Simulation summary

Crystal & Space group & Case & Functional & Remark & Result & experiment \\
\hline
TiMoGe4 & F222 & - & GGA-PBEsol & - & density of states within about 0.2 eV of the Fermi level 0.521 states/eV per atom; Drude plasma energy (mean over directions) 3.437 eV; resistivity times mean free path, ρλ (mean over directions) 16.53 10⁻¹⁶ Ω m² & - \\
HfNbZnIn & P4mm & - & mBEEF & - & density of states within about 0.2 eV of the Fermi level 0.556 states/eV per atom; mean Fermi velocity 4.012 10⁵ m/s & - \\
Sc4As3Se & Cmmm & - & MS-B86bl & - & density of states within about 0.2 eV of the Fermi level 0.239 states/eV per atom & - \\
MoPt3 & I4/mmm & - & r²SCAN & - & density of states within about 0.2 eV of the Fermi level 0.718 states/eV per atom; mean Fermi velocity 4.584 10⁵ m/s & - \\
Ga5N4Sb & I-4m2 & - & TPSS & doubtful & density of states within about 0.2 eV of the Fermi level 0.206 states/eV per atom & - \\
Sc2Pd3Sn2 & R3m & - & GGA-PBEsol & - & density of states within about 0.2 eV of the Fermi level 0.672 states/eV per atom; shear modulus (Hill average) 35.49 GPa; Young's modulus (Hill average) 96.97 GPa; elastic constant C11 180.4 GPa; elastic constant C12 107.7 GPa; elastic constant C13 81.28 GPa & - \\
TiMnCoSn & F-43m & +3% biaxial strain in the (001) plane & LDA & - & density of states within about 0.2 eV of the Fermi level 0.372 states/eV per atom; mean Fermi velocity 1.614 10⁵ m/s; energy relative to the unstrained cell 25.87 meV/atom; mean in-plane stress, positive in tension 10.55 GPa & - \\
Ta3Pd2 & I4/mmm & - & HSE & - & density of states within about 0.2 eV of the Fermi level 0.499 states/eV per atom & - \\
AgZrRuRh & F-43m & - & GGA-PBEsol & - & density of states within about 0.2 eV of the Fermi level 1.114 states/eV per atom; mean Fermi velocity 2.515 10⁵ m/s; shear modulus (Hill average) 42.09 GPa; Young's modulus (Hill average) 117.7 GPa; elastic constant C11 210.9 GPa; elastic constant C12 183.4 GPa & - \\
trigonal BaSi2 & P-3m1 & -1.5% biaxial strain in the (11-20) plane & LDA & - & density of states within about 0.2 eV of the Fermi level 0.346 states/eV per atom; Drude plasma energy (mean over directions) 3.921 eV & - \\
TaIrPdNi & I-4m2 & - & PBEsol+SOC & - & density of states within about 0.2 eV of the Fermi level 0.691 states/eV per atom & - \\
Hf2AlN & P63/mmc & on the lattice of Ti2AlN & r2SCAN-L & - & density of states within about 0.2 eV of the Fermi level 0.328 states/eV per atom & - \\
ZrPdGeSi & Pmn21 & - & GGA-PBEsol & - & density of states within about 0.2 eV of the Fermi level 0.255 states/eV per atom; shear modulus (Hill average) 31.10 GPa; Young's modulus (Hill average) 86.46 GPa; Poisson's ratio (Hill average) 0.390; longitudinal speed of sound in a polycrystal 4.745 km/s; transverse speed of sound in a polycrystal 2.015 km/s & - \\
LaCo2B2 & I4/mmm & at 6 GPa & r²SCAN & - & density of states within about 0.2 eV of the Fermi level 0.397 states/eV per atom; Drude plasma energy (mean over directions) 3.964 eV; Drude plasma energy (in the basal plane) 3.641 eV; Drude plasma energy (along c) 4.542 eV; resistivity times mean free path, ρλ (mean over directions) 14.18 10⁻¹⁶ Ω m²; resistivity times mean free path, ρλ (in the basal plane) 16.43 10⁻¹⁶ Ω m² & - \\
Ti7Ge & Pm-3 & on the lattice of V7Ge & r²SCAN & - & density of states within about 0.2 eV of the Fermi level 1.314 states/eV per atom & - \\
TaW3Mo4 & Pmmm & - & MS0 & doubtful & density of states within about 0.2 eV of the Fermi level 0.495 states/eV per atom & - \\
Heusler TaCo2Ga & - & - & GGA-PBEsol & - & density of states within about 0.2 eV of the Fermi level 0.435 states/eV per atom; mean Fermi velocity 2.854 10⁵ m/s; spin polarisation near the Fermi level 9.85 %; largest spin moment on one atom 0.994 μB & - \\
SrCaIr4Ge4 & Cmmm & - & PBEsol+SOC & - & density of states within about 0.2 eV of the Fermi level 0.278 states/eV per atom & - \\
Y2BiO2 & I4/mmm & +2.4% biaxial strain in the (100) plane & r2SCAN+SOC & - & density of states within about 0.2 eV of the Fermi level 0.126 states/eV per atom; mean in-plane stress, positive in tension 2.362 GPa & - \\
W4TiC5 & Amm2 & - & vdW-DF2 & - & density of states within about 0.2 eV of the Fermi level 0.591 states/eV per atom & - \\
TiMo2Sb & P42/mmc & - & r2SCAN+D3(BJ) & - & density of states within about 0.2 eV of the Fermi level 0.497 states/eV per atom & - \\
D019 Fe3Ga & - & -0.8% biaxial strain in the (10-10) plane & optB86b-vdW & - & density of states within about 0.2 eV of the Fermi level 0.811 states/eV per atom; spin polarisation near the Fermi level 20.16 %; largest spin moment on one atom 2.085 μB & unstrained Fe3Ga (Fm-3m): ordered moment = 2.18 μB (for Fe, 298 K, site D) \\
B2 NiMn & Pm-3m & +4.5% uniaxial strain along [111] & r2SCAN+SOC & - & density of states within about 0.2 eV of the Fermi level 0.527 states/eV per atom; largest spin moment on one atom 3.879 μB; largest orbital moment on one atom, in size 0.048 μB & - \\
Y4ZnGe3 & P4/mmm & - & BLYP & - & density of states within about 0.2 eV of the Fermi level 0.798 states/eV per atom & - \\